First-principles data

crystal, symmetry, case, method, result, experiment
tetragonal KTlSe (potassium thallium selenide), "P4/nmm, No. 129", -, r2SCAN, total magnetic moment per atom 0.00 Bohr magnetons per atom, -
orthorhombic thorium(IV) selenide (ThSe2), "Amm2, No. 38", -, HSE06, calculated lowest direct bandgap 0.96 eV, -
rhombohedral KNaSn2O3 (potassium sodium tin oxide), "R32, No. 155", -, "a learned potential, harmonic, on a structure that the potential relaxed and DFT didn't", "lowest Γ-point optical phonon frequency from a machine-learned potential (negative if imaginary) 86 1/cm; highest Γ-point phonon frequency without LO-TO splitting (machine-learning potential) 666 1/cm; lowest phonon frequency at cell-doubling wavevectors from a machine-learning potential (negative if imaginary) 56 1/cm; frequency of the most unstable phonon mode with a machine-learned interatomic potential (negative, or 0 if all modes are stable) 0 1/cm; highest phonon wavenumber calculated with a machine-learning force field 719 1/cm; ⟨ω_ph⟩ (ML potential) 242 1/cm", -
La3Sc, Pm-3m, -, r2SCAN+rVV10, total magnetic moment per atom 0.00 Bohr magnetons per atom, -
delafossite LaCuO2, R-3m, -, HSE06, calculated lowest direct bandgap 3.97 eV; mass density 5.38 g/cc; formation energy ΔE_cp relative to the most competing phases -38 meV atom⁻¹, -
orthorhombic MgPtSi (magnesium platinum silicide), "Pnma, No. 62", -, r2SCAN, formation enthalpy -0.77 eV per atom, -
cubic MgRh2Al intermetallic, "Fm-3m, No. 225", -, r2SCAN, r2SCAN resistivity of a square wire of width 8 nm at 300 K 15.8 uOhm cm, -
As2Te2S, R-3m, "temperature: 600, doping: 20", scattering in proportion to the density of states in r2SCAN with spin-orbit coupling, Seebeck coefficient at 600 K and an electron concentration of 10²⁰ cm⁻³ with a scattering rate proportional to the density of states -17 μV K⁻¹; Seebeck coefficient at 600 K and a hole concentration of 10²⁰ cm⁻³ (scattering rate proportional to the DOS) 77 μV K⁻¹, -
cubic sodium magnesium trifluoride, -, -, r2SCAN+rVV10, mass density 2.98 g/cc; formation energy ΔE_cp relative to the most competing phases 55 meV atom⁻¹; energy of cohesion 4.62 eV per atom, "NaMgF3 (neighborite, Pnma): density = 3.058 g/cm³ (X-ray density)"
orthorhombic K6YBi3 intermetallic, "Imm2, No. 44", -, r2SCAN+rVV10, atomic volume 40.3 A^3/atom, -
rhombohedral Nb2BS2, "R-3m, No. 166", -, r2SCAN+D3, atomic volume 15.9 A^3/atom, -
tetragonal LiBi3 intermetallic, "P4/mmm, No. 123", -, r2SCAN+rVV10, total magnetic moment per atom 0.00 Bohr magnetons per atom, -